First-principles data

Formula	Case	Theory	Remark	Thermochemical threshold energy at 0 K [eV]
gas-phase dissociative ionization e⁻ + SiI(NMe2) → Si(NMe2)⁺ + I + 2 e⁻	-	ωB97M-V//ωB97X-D3(BJ)	not checked against measurements	9.25
gas-phase dissociative ionization e⁻ + n-Si4H10 → SiH3SiH2SiH2 + SiH3⁺ + 2 e⁻	parent molecule: tetrasilane	r2SCAN-D4//ωB97X-D3(BJ)	not checked against measurements	11.28
the gas-phase ion-pair formation e⁻ + NMe2Pr → (CH3)2NCHCH2CH3⁺ + H⁻ + e⁻	parent molecule: N,N-dimethylpropylamine	CCSD(T)//ωB97X-D3(BJ)	not checked against measurements	8.21
gas-phase dissociative electron attachment e⁻ + RhMe(CO) → Rh(CO) + CH3⁻	-	PBE0-D3(BJ)//ωB97X-D3(BJ)	not checked against measurements	2.34
polar dissociation of an isolated ReO$_{3}$Br molecule to ReO$_{2}$Br⁺ and O⁻ by electron impact	-	r2SCAN-D4//ωB97X-D3(BJ)	not checked against measurements	14.27
the gas-phase dissociative ionization e⁻ + WO2H(OiPr) → WO2(OiPr)⁺ + H + 2 e⁻	-	B2GP-PLYP-D3(BJ)//ωB97X-D3(BJ)	not checked against measurements	11.73
the gas-phase ion-pair formation e⁻ + AsMe2(NCO) → AsMe2⁺ + NCO⁻ + e⁻	-	PBE0-D3(BJ)//ωB97X-D3(BJ)	not checked against measurements	7.93
gas-phase dissociative ionization e⁻ + GaH2Me → GaHMe + H⁺ + 2 e⁻	-	B2GP-PLYP-D3(BJ)//ωB97X-D3(BJ)	not checked against measurements	16.93